Simulation summary

Nb4ZnSnC2 in P-6m2; N12; formation energy: -0.52 eV/atom
ZrScFePd in I4/mmm; DFT-r2SCAN; volume: 17.1 Å³/atom
Ti3RuAg4 in P4/mmm, on the lattice of Ti3RuPd4; AM05; calculated band gap: 0.00 eV
Fe3Ga in Immm; DFT (LDA); net magnetic moment: 1.24 μB/atom
titanium monoselenide in P6_3/mmc, -1% strain applied along the [0001] axis; DFT (LDA); density of states within about 0.2 eV of the Fermi level: 0.631 states/eV per atom; mean Fermi velocity: 2.366 10⁵ m/s; energy relative to the unstrained cell: 1.562 meV/atom; uniaxial stress, positive in tension: -1.845 GPa
chalcopyrite copper gallium selenide in I-42d, at 1 GPa; DFT-r2SCAN; calculated smallest direct gap: 0.622 eV; vs measured: CuGaSe2 (chalcopyrite, I-42d) at ambient pressure: band gap 1.68 eV (300 K)
ordered Mg0.25Cd0.25Zn0.5Te in I-42m; r²SCAN+D3(BJ); mean electron effective mass: 0.13 m_e
ordered Ta0.5Nb0.5N in P-6; DFT-PBEsol; lowest optical phonon at the zone centre (negative if imaginary): 166.3 cm⁻¹; resistivity from phonons at 300 K (in the basal plane): 16.79 μΩ cm; resistivity from phonons at 300 K (along c): 15.52 μΩ cm; electron-phonon coupling constant λ: 0.132; electrons' mean free path at 300 K: 25.41 nm